Calculated properties

| Crystal | Symmetry | System | Functional | Result |
|---|---|---|---|---|
| SnHfSe4 | Imma, #74 | - | DFT (PBEsol) | enthalpy of formation -0.77 eV atom⁻¹ |
| HfTiO4 | P-421m | +0.5% uniaxial strain along [100] | DFT (PBE) | V/N 11.7 Å^3/atom |